Computed values

Crystal & System & Method & Remark & C_Q (e²qQ/h) of ¹¹⁵In [MHz] \\
\hline
amorphous InGaZnO4 (cooled at 3 K/ps) & In atom (bonded to 5 O at 2.09 to 2.19 Å), defect-free, quenched sample 8 & LAK on r²SCAN geometries & such values missed their lab check, which had only other elements; a learned potential made the glass; the sign means little, as η is near 1 & 157 \\